DFT results

crystal & space group & functional & result & experiment \\
\hline
WCuNi2 & I-4m2 & PET-OMat-S (machine-learned potential) & C44 114.7 GPa; polycrystalline Poisson's ratio ν (Hill average) 0.364; isotropic aggregate VP 4.982 km/s; transverse acoustic velocity vT in polycrystalline form 2.307 km/s; θD^el 335.9 K & - \\
Cu2GeS3 & P31m & PET-OMat-S (machine-learned potential) & C44 18.62 GPa; polycrystalline Poisson's ratio ν (Hill average) 0.373; isotropic aggregate VP 4.625 km/s; transverse acoustic velocity vT in polycrystalline form 2.080 km/s; θD^el 261.4 K & Cu2GeS3 (Cc): Debye temperature = 254 K (300 K); Cu2GeS3 (high-temperature cubic, F-43m): longitudinal speed of sound = 5.66 km/s (polycrystal, ultrasonic) \\
AuAl intermetallic & P-6m2 & GGA-PBEsol & C44 63.04 GPa & - \\
NaAsTe2 & R-3m & PET-OMat-S (machine-learned potential) & C44 15.07 GPa; polycrystalline Poisson's ratio ν (Hill average) 0.278; isotropic aggregate VP 3.221 km/s; transverse acoustic velocity vT in polycrystalline form 1.785 km/s; θD^el 192.1 K & - \\